DFT results

[rev-vdW-DF2] defect chalcopyrite MgGa₂Se₄: magnetization M = 0.00 Bohr magnetons per atom
[r2SCAN meta-GGA] rhombohedral TiMn₄BeGa₂ (#160): magnetization M = 0.64 Bohr magnetons per atom
[r2SCAN meta-GGA] tetragonal Ba₃Np₂Hf₂O₁₃ (#139): magnetization M = 0.00 Bohr magnetons per atom
[r2SCAN+rVV10] triclinic NaFeS₂ (#1): magnetization M = 0.00 Bohr magnetons per atom
[r2SCAN+D4] monoclinic TaI₄Br (#15): magnetization M = 0.00 Bohr magnetons per atom
[r2SCAN+U+rVV10] trigonal MnTi₂Cl₆ (#164): magnetization M = 0.00 Bohr magnetons per atom
[r2SCAN meta-GGA] BiGaO3 (Cm): magnetization M = 0.00 Bohr magnetons per atom
[DFT (PBE)] cubic LiCa₄B₃N₆ (#229): magnetization M = 0.00 Bohr magnetons per atom